Computed values

## Pb3MgS4 [R-3m], (11-20) facet, 4.0 Å film
HSE06 hybrid DFT results
mean distance to the nearest neighbour: 2.603 Å
distance between the film's outermost nuclei: 2.198 Å
shortest distance between two atoms: 2.500 Å

## CrMo4V8 [C2/m], (100) facet, 8.5 Å film
r2SCAN meta-GGA results
mean distance to the nearest neighbour: 2.454 Å
distance between the film's outermost nuclei: 7.617 Å
shortest distance between two atoms: 2.349 Å

## BaO4 [C2/c], (100) facet, 4.9 Å film
r2SCAN meta-GGA results
remark: doubtful
mean distance to the nearest neighbour: 1.591 Å
shortest distance between two atoms: 1.285 Å

## SnTi2ZrSe8 [C2/m], two-dimensional structure, 2 layers
r²SCAN+D3(BJ) results
remark: doubtful: the cells may differ in a second way, such as a distortion that only some of them made, so their differences needn't come from the stated change
mean distance to the nearest neighbour: 2.585 Å
mean spacing of the layers: 6.140 Å

## CdSb2 [P-3m1], (0001) facet, 16.4 Å film
r2SCAN meta-GGA results
mean distance to the nearest neighbour: 2.936 Å
distance between the film's outermost nuclei: 14.35 Å
shortest distance between two atoms: 2.853 Å

## SrBa2S3 [Immm], (001) facet, 13.2 Å film
HSE06 hybrid DFT results
mean distance to the nearest neighbour: 3.033 Å
distance between the film's outermost nuclei: 10.86 Å
shortest distance between two atoms: 2.940 Å

## Ni3Mg [P63/mmc], (0001) facet, 6.2 Å film
GGA-PBEsol results
mean distance to the nearest neighbour: 2.468 Å
distance between the film's outermost nuclei: 4.657 Å
shortest distance between two atoms: 2.438 Å

## Au2Ti2C [R-3m], (10-11) facet, 5.2 Å film
r2SCAN meta-GGA results
mean distance to the nearest neighbour: 2.327 Å
distance between the film's outermost nuclei: 3.750 Å
shortest distance between two atoms: 2.031 Å

## MgLaCuZn [F-43m], (110) surface, 9.7 Å film
r2SCAN meta-GGA results
mean distance to the nearest neighbour: 2.788 Å
distance between the film's outermost nuclei: 7.896 Å
shortest distance between two atoms: 2.719 Å

## LuCuSi [P63/mmc], (11-20) surface, 4.1 Å film
r2SCAN meta-GGA results
mean distance to the nearest neighbour: 2.503 Å
distance between the film's outermost nuclei: 2.148 Å
shortest distance between two atoms: 2.391 Å

## Co3WTi4 [P4/mmm], (110) facet, 4.3 Å film
r2SCAN meta-GGA results
mean distance to the nearest neighbour: 2.380 Å
distance between the film's outermost nuclei: 2.395 Å
shortest distance between two atoms: 2.346 Å

## In4PAs3 [R-3m], (11-20) facet, 9.9 Å film
r2SCAN meta-GGA results
mean distance to the nearest neighbour: 2.704 Å
distance between the film's outermost nuclei: 8.499 Å
shortest distance between two atoms: 2.593 Å